Calculated properties

Crystal	Case	Functional	Remark	Result
dried amorphous SiO₂ substrate with exposed, strained silicon sites and 1.4 × 10¹⁴ free OH groups per cm²	N atom (bonded to 2 C and Si) of intact adsorbed SiH2(NEt2)2, at a coverage of 0.69/nm²	r²SCAN+rVV10	one small patch, and a learned potential made the glass; the surface is metastable, as it has a lower form; at best metastable, as a reacted form is lower	bond length N-C 1.47 Å; bond length N-Si 1.70 Å; height above the adsorbate-free surface's top heavy atom 1.4 Å
breaking of the Mo-O bond in a cluster model of MoO₃, MoO₂(OH)-OMoO₂OH, on reaction with HF₂⁻ in the aqueous phase	explicit solvation by 3 further H2O, 1 mol dm⁻³ etchant, mechanism in which the metal first coordinates the new ligand	PBE0-D3(BJ)/SMD//B3LYP-D4	this method missed its lab check; includes the metal's uptake of water; the metal may hold too few waters; forms with a further bridge, which can be much lower, were left out	Gibbs energy of the product complex relative to the separated reactants (25 °C) -27.6 kJ/mol